Calculated properties

crystal  symmetry  theory  remark  mixing energy relative to ScInAl₂N₄ and ScInGa₂N₄ in the Cm structure [meV/atom]
monoclinic ScInAlGaN₄  Cm  RPA@r2SCAN  doubtful: the cell and its end members may not have kept one structure  1.891